Computed values

With r2SCAN+rVV10, we obtain for Co/Cu(100) (single Co adatom, 0.25 ML S) (remark: the added element's arrangement is assumed) a distance to the closest Cu atom at the transition state for the easiest surface hop of 2.31 angstrom, a height above the topmost atom of the clean surface at the saddle point of the lowest-barrier hop of 0.39 angstrom, an atoms-in-molecules (AIM) charge at the saddle point of the minimum-barrier hop of 0.50 e and a magnitude of the adatom's Hirshfeld magnetic moment (spin only) at the easiest hop's transition state of 2.06 μB.